{"formula": "tetragonal Al₂BiLuO₆", "sg": "P4/mmm, no. 123", "xc": "GGA-PBEsol", "average volume per atom [Å³ per atom]": 10.2}
{"formula": "YGa2AlN4", "sg": "Pm", "case": "-0.8% biaxial strain in the (001) plane", "xc": "PET-OMAD-S (machine-learned potential)", "average volume per atom [Å³ per atom]": 12.5}